Simulation summary

In the lab, unstrained PdIn (B2, Pm-3m) shows a band gap of 0 eV (a metal, no gap). PdIn (Pm-3m) (+1% biaxial strain in the (111) plane) was studied in LDA, where its theoretical band gap equals 0.00 eV.